When interstitial Cu in α-quartz SiO2 in P3221 (net spin 1 μB at charge +2 and 0 μB at charge +1, in a metastable form at charge +1) is calculated with HISS, the configuration coordinate displacement ΔQ for the +2/+1 transition is 15.30 amu^½ Å and the max. atomic displacement, +2/+1 is 1.79 Å. We ran B3LYP-D4/C-PCM on the fourth transition state in the aqueous cleavage of the Si-N bond of Si(NHSiH3)2(NH2)-NH2 (a cluster model of silicon nitride) by water (helped by H3PO4) (3 further explicit waters, etchant at 1 mol/L, associative path; at this point: H transfer) and found that its r(Si–N_leaving) is 2.000 Å and its unsigned wavenumber of the imaginary mode is 735 1/cm. When the gas-phase oxygen transfer Ir(acac)(CO)2 + N2O → IrO(acac)(CO)2 + N2 (acac: acetylacetonate) is calculated with ωB97M-V//ωB97X-D3(BJ) (remark: this method missed its lab check on activation energies), the relative enthalpy ΔH of the singlet TS in step 2 of 2 at 298 K (separated reactants as zero) is 178.6 kJ mol⁻¹. When wurtzite GaN co-doped with Li (2.08% of cation sites) and Hf (4.17% of cation sites) (unstressed, disorder represented by a single Ga$_{45}$Hf$_2$LiN$_{48}$ quasirandom cell) is calculated with LDA (remark: the same calculation in HSE06 missed its lab check), the calculated band gap E$_g$ (counting any defect levels) is 1.66 eV. We ran scalar-relativistic MP2 on an isolated pair of neutral F and Cl atoms (lowest electronic state found, classical scattering by the repulsive part of the potential, by centre-of-mass energy) (remark: not checked against measurements) and found that its MTCS at 100 eV is 2.07 Å², its MTCS at 300 eV is 1.24 Å², its MTCS at 1000 eV is 0.551 Å² and its MTCS at 3000 eV is 0.219 Å². We ran ωB97M-V//ωB97X-D3(BJ) on the gas-phase dissociation GaMe3(SMe2)⁻ (in loosely held pieces) → GaMe2(SMe2)⁻ (as loosely held pieces) + CH3 (remark: not checked against measurements) and found that its energy of dissociation at 0 K is 2.63 eV. We ran HSE06 on Al on N's site in a stack of monoclinic ZrO$_2$(010) between TiN(001) electrodes with 5.5 more O per nm² (distance 2.0 Å to the electrode's outermost atomic plane, interface 1, bonds to 5 Ti, 9.2×10¹³ cm⁻²) (remark: one site in one model; the defect moves or rebonds away from this site; includes another atom's leaving its site; only its sign was checked against measurements) and found that its ΔSBH for electrons (positive = increase in effective work function) is -0.41 eV. We ran r²SCAN on HSE06 geometries on a vacancy in Ge-I (at the measured lattice, charge -2, spin 1, about C3v symmetry, nucleus: Ge with 3 Ge at 2.49 to 2.51 Å, with the most spin, mean of 3 alike) (remark: the ground state is unsure; probably depends on the cell's size; sensitive to the k-mesh; the isotropic part lacks core polarization) and found that its isotropic component of the germanium-73 hyperfine tensor is -84.9 MHz and its anisotropic ⁷³Ge hyperfine coupling constant b (A∥ = a + 2b) is -4.45 MHz.